Simulation summary

Within HSE06 on r2SCAN geometries, an O atom (bonded to 3 In and 1 Zn; 2.91 Å from the defect) at interstitial H (charge -1; as a hydroxyl; nearest metals Ga at 2.3 Å, Zn at 2.6 Å, In at 2.7 Å, Ga at 2.8 Å and In at 2.8 Å) in amorphous In-Ga-Zn oxide (In:Ga:Zn = 3:1:2) (remark: such values missed their lab check; a learned potential made the glass; it may ionize in a larger cell; metals trap two of the electrons, and in HSE06 such forms are almost never as stable as charge +1) is found to have a quadrupole coupling C_Q of ¹⁷O of -3.22 MHz.
The reaction Zn-O + HCl → Zn-Cl + H-O of one molecule with one Zn-O bond in amorphous phase of InGaZnO₄ (at one 2.05 Å bond picked for a low transition state, with the attacked Zn bonded to 4 O, and the leaving O to 2 Ga and 2 Zn at angles of 99°, 113° and 126° to the bond, before the molecule comes) was studied in r2SCAN+rVV10 (remark: a learned potential made the glass), where its Bader charge of the attacked Zn equals 1.31 e and its Bader charge of the leaving O equals -1.29 e.
Within GGA-PBEsol, Co at the coincidence interface of Mo(110) with N-terminated wurtzite AlN(000-1) (one solute atom per 0.84 nm², matched at 6:5 surface cells, rotated by 19.5°, AlN strained by 1.4% and -0.6%) (remark: the same calculation in r2SCAN missed its lab check; an idealized interface, with no sites tried inside the AlN; includes a transfer of charge that parted faces wouldn't have) is found to have a Rice-Wang change in the work of separation per solute atom (negative if embrittling) (solute on the AlN fracture surface) of -1.28 eV.
Within ωB97M-V//ωB97X-D3(BJ), the gas-phase ligand-exchange reaction SnH₃(CH₃) + AlH₃ → SnH₄ + AlH₂(CH₃) is found to have a Eckart tunneling factor at the highest transition state (100 °C) of 1.1, a Eckart tunneling factor at the highest transition state (200 °C) of 1, a Eckart tunneling factor at the highest transition state (300 °C) of 1 and a Eckart tunneling factor at the highest transition state (400 °C) of 1.
an Sb atom inserted into amorphous Ti₄₂Si₈N₅₀ (atom relaxed after insertion at the largest voids, unweighted mean over sites) was studied in PBEsol on r2SCAN geometries (remark: not checked against measurements; a learned potential made the glass; the glass settled further at some sites), where its solution energy (against bulk Sb) equals 0.11 eV.
Within harmonic transition-state theory on r2SCAN+rVV10//rev-vdW-DF2, Pt(CH₃)₂(CO)₂(a) → Pt(CH₃)₂(CO)(a) + CO(a) on the platinum (111) surface (remark: the same calculation in rev-vdW-DF2 missed its lab check on barriers) is found to have a log10 of the forward rate constant in s⁻¹ (200 °C) of 12.5, a log10 of the forward rate constant in s⁻¹ (300 °C) of 12.7, a log10 of the forward rate constant in s⁻¹ (400 °C) of 12.7, a log10 of the backward rate constant in s⁻¹ (300 °C, per site at unit coverages) of 8.8 and a log10 of the reaction probability per collision from the gas (300 °C) of 0.0.
NH3 adsorbed on Mo(321) precovered with 2.4 (Cp) per nm² (1.67 nm² cell) was studied in rev-vdW-DF2 (remark: the layer has a lower arrangement that the search missed), where its shortest bond from adsorbate N to surface Mo equals 2.31 Å and its longest N-H bond length within the adsorbate equals 1.03 Å.
Within RPBE, Sn substituting for Cu at the (112)[1-10] symmetric tilt grain boundary in θ-CuAl2 (one solute atom per 0.83 nm²) (remark: not checked against measurements; the fracture surfaces are metastable) is found to have a Rice-Wang change in the work of separation per solute atom (negative if embrittling) (solute at its most stable site on either fracture surface) of -1.84 eV.
the reaction cyclo[CCHCHCHCHCH]* → CHCHCHCHCCH* on W(110) was studied in harmonic transition-state theory on RPBE//rev-vdW-DF2, where its log10 of the forward rate constant in s⁻¹ (200 °C) equals 5.8, its log10 of the forward rate constant in s⁻¹ (300 °C) equals 7.1, its log10 of the forward rate constant in s⁻¹ (400 °C) equals 7.9 and its log10 of the backward rate constant in s⁻¹ (300 °C) equals -4.9.
Within r2SCAN-D4//ωB97X-D3(BJ), gaseous CrO2I2 (name: diiododioxochromium) (remark: not checked against measurements; the double hybrid and the other functionals disagree; this method's vertical and adiabatic electronic energies are in an impossible order, so at least one is poor) is found to have a vertical ionization energy of 9.57 eV and an adiabatic ionization energy (the cation is rearranged) of 10.10 eV.
Within r²SCAN, an O atom (bonded to 1 In, 2 Ga and 1 Zn; 2.55 Å from the defect) at interstitial H (charge -1; as H on metal; nearest metals In at 2.0 Å, In at 2.0 Å, Ga at 2.6 Å, Zn at 3.2 Å and In at 3.3 Å) in amorphous In-Ga-Zn oxide (In:Ga:Zn = 2:3:1) (remark: not checked against measurements; a learned potential made the glass; usually not the lowest form at this charge; without the cell's charged background, about 0.2 eV higher per unit of positive charge; with the core hole its sign may differ) is found to have an initial-state O 1s binding-energy shift (relative to its element's mean in the defect-free film) of 0.84 eV and an initial-state O 1s binding-energy shift (relative to the same atom without the defect) of -0.21 eV.
Within transition-state theory on RPBE, an isolated Ir adatom at a close-packed step edge of Ni(100) (remark: the same calculation in r2SCAN+rVV10 missed its lab check on barriers; the adatom is metastable, as it's lower once it enters or rearranges the surface) is found to have a rate per path of hopping along the step's foot (25 °C) of 2300 s⁻¹, a rate per path of hopping along the step's foot (100 °C) of 160000 s⁻¹, a rate per path of hopping along the step's foot (250 °C) of 1.9e+07 s⁻¹ and a rate per path of hopping along the step's foot (400 °C) of 2.7e+08 s⁻¹.
Within harmonic transition-state theory on RPBE//rev-vdW-DF2, the reaction HCHO* → CH2* + O* on Ru(0001) precovered with 1.3 dmbd per nm² (1.59 nm² cell, dmbd: 2,3-dimethylbutadiene) is found to have a log10 of the forward rate constant in s⁻¹ (200 °C) of 4.7, a log10 of the forward rate constant in s⁻¹ (300 °C) of 6.2, a log10 of the forward rate constant in s⁻¹ (400 °C) of 7.3 and a log10 of the backward rate constant in s⁻¹ (300 °C, per site at unit coverages) of -4.3.
the reaction N2O* → NO* + N* on Rh(111) precovered with 1.9 (MeCp) per nm² (1.57 nm² cell) was studied in harmonic transition-state theory on rev-vdW-DF2 (remark: this method missed its lab check on clean surfaces' barriers), where its log10 of the forward rate constant in s⁻¹ (200 °C) equals 9.3, its log10 of the forward rate constant in s⁻¹ (300 °C) equals 9.9, its log10 of the forward rate constant in s⁻¹ (400 °C) equals 10.3, its log10 of the backward rate constant in s⁻¹ (300 °C, per site at unit coverages) equals -5.3 and its log10 of the reaction probability per collision from the gas (300 °C, if the layer doesn't block it) equals -0.1.
Within r2SCAN+rVV10//rev-vdW-DF2, Ti(N(CH3)2)2Cp adsorbed on Si/Ti-terminated C54-TiSi2(131) (axes a < b < c) (remark: the same calculation in rev-vdW-DF2 missed its lab check) is found to have a formation energy (against Ti(s), CH4(g), NH3(g) and H2(g)) of 5.32 eV.
Within rev-vdW-DF2//r2SCAN+rVV10, the reaction H2O(g) → O(surface) + H2(g) on clean (100) surface of cubic TaN after uptake of 15.6 O atoms/nm² (simulation cell with a 0.77 nm² cross-section parallel to the surface) (remark: not checked against measurements; a rebuilt layer, which a real surface needn't reach; r2SCAN+rVV10's magnetism here may be an artefact; the slab may be too thin; the starting surface has a lower form) is found to have a mean reaction energy (from zero up to this coverage) of -1.64 eV.